Calculated properties

Within PBE, B20 PtAl is found to have an electronic DOS in a window of about ±0.2 eV centered on the Fermi energy of 0.167 states/eV per atom.
hcp platinum was studied in revPBE, where its electronic DOS in a window of about ±0.2 eV centered on the Fermi energy equals 1.924 states/eV per atom and its mean carrier speed at the Fermi energy equals 3.686 10⁵ m/s.